Calculated properties

Q: What does DFT-r2SCAN give for orthorhombic AlIn2N3 in Cmc21?
A: The magnetic moment is 0.00 μ_B/atom.

Task: estimate the r²SCAN+rVV10 result for rhombohedral Ir3K2Te6 in R-3.
Answer: magnetic moment 0.00 μ_B/atom

Task: estimate the optB86b-vdW result for monoclinic niobium(V) iodide (NbI5) in C2/m.
Answer: magnetic moment 0.00 μ_B/atom

Task: estimate the r²SCAN+rVV10 result for trigonal Lu2SrO2F4 in P-3m1.
Answer: magnetic moment 0.00 μ_B/atom

Task: estimate the DFT-r2SCAN result for ruarsite (RuAsS) in P21/c.
Answer: magnetic moment 0.00 μ_B/atom

Task: estimate the r²SCAN+rVV10 result for trigonal Ca3SiI2 in P-3m1.
Answer: magnetic moment 0.04 μ_B/atom

Task: estimate the DFT-r2SCAN result for orthorhombic ScFeMnO4 in Imma.
Answer: magnetic moment 0.00 μ_B/atom

Q: What does DFT-r2SCAN give for orthorhombic CuCo2Sc3C3 in Cccm?
A: The magnetic moment is 0.00 μ_B/atom.

Q: What does DFT-r2SCAN give for NaVWO6 in P21/m?
A: The magnetic moment is 0.00 μ_B/atom.

Task: estimate the DFT-r2SCAN result for orthorhombic Sn2Ga2Sr3 in Immm.
Answer: magnetic moment 0.00 μ_B/atom

Q: What does r²SCAN+rVV10 give for monoclinic ThAgNaS3 in C2/m?
A: The magnetic moment is 0.00 μ_B/atom.

Task: estimate the r²SCAN+rVV10 result for monoclinic SnGaCsTe4 in C2.
Answer: magnetic moment 0.00 μ_B/atom